Computed values

compound, system, theory, remark, XPS chemical shift of Ta 4f7/2 from the substrate component [eV], initial-state Ta 4f7/2 chemical shift referenced to the substrate signal [eV], final-state term of ΔEB(Ta 4f7/2) relative to the substrate peak [eV]
"bare θ-TaN(0001), ending in Ta", "surface Ta atom (bonded to 3 N, and to 2 C, O and Mo of the adsorbate; level with the adsorbate-free surface's top heavy atom) beside reacted Mo(CO)6 (split into C5MoO5 (on Ta) and CO (on Ta)), coverage 1.12 per nm²", r2SCAN ΔSCF on r2SCAN+rVV10 geometries, "its lab check passed, but had no case like this; the surface is metastable, as it has a lower form; other products may be lower", -0.17, 0.01, -0.18
amorphous Ta2O5 with a surface OH density of 4.7 nm⁻², "surface Ta atom (bonded to 5 O, and to O of the adsorbate; 3.8 Å below the adsorbate-free surface's top heavy atom) beside intact adsorbed MeOH, coverage 0.79 per nm²", r2SCAN ΔSCF on r2SCAN+rVV10 geometries, "its lab check passed, but had no case like this; one small patch, and a learned potential made the glass; the surface is metastable, as it has a lower form; less sure for a transition metal in a compound", -0.21, -0.22, 0.01